First-principles data

1. fcc Al Σ3(112)[1-10] symmetrical tilt grain boundary with Cu solute, most stable interstitial site, one solute atom per 0.78 nm²: r²SCAN (remark: this method missed its lab check) ΔE_seg (bulk Al substitutional reference, negative = exothermic segregation) -0.19 eV
2. Si at the coincidence interface of Al(111) with Ti-terminated TiN(111), one solute atom per 0.90 nm², matched at 13:12 surface cells, rotated by 16.1°, TiN strained by -1.7% and -1.7%: RPBE (remark: not checked against measurements; an idealized interface, with no sites tried inside the TiN) segregation energy at the preferred site with respect to the substitutional position in bulk Al (negative = exothermic) -0.50 eV